DFT results

1. BaMnO(BO3) in Pnma, no. 62, (0 0 1)-oriented surface, outermost layer O, subsurface B, 2 O, Ba and O: r2SCAN+U tensile surface stress averaged over directions 1.0 N/m
2. TlSbTe2 in R-3m, (10-11) surface, ending in half a plane of Sb over Te: r2SCAN+rVV10 tensile surface stress averaged over directions 0.1 N/m
3. Tl3AsO4 (thallous arsenate) in P6_3, no. 173, (13-40)-oriented surface, outermost layer a half-occupied layer of Tl2O2, subsurface 2 Tl, AsO3, a half-occupied layer of Tl2O2 and 2 Tl: DFT (r2SCAN) tensile surface stress averaged over directions 0.1 N/m
4. La5Rh2 in C2/c, no. 15, (1 0 0)-oriented surface, outermost layer La, subsurface Rh: DFT (r2SCAN) tensile surface stress averaged over directions 0.6 N/m
5. Y(SeO3)F in P2_1/m, no. 11, (1 0 0)-oriented surface, outermost layer F, subsurface Se: DFT (r2SCAN) tensile surface stress averaged over directions 0.8 N/m
6. ZrNiBi in F-43m, (110) surface, ending in ZrNiBi over ZrNiBi: DFT (r2SCAN) tensile surface stress averaged over directions 2.9 N/m
7. HoPtAl in Pnma, (001) surface, ending in Ho over Pt: DFT (r2SCAN) tensile surface stress averaged over directions 2.0 N/m
8. SrSi2 in P4332, (210) surface, ending in Si over Si and Si: DFT (r2SCAN) tensile surface stress averaged over directions 1.1 N/m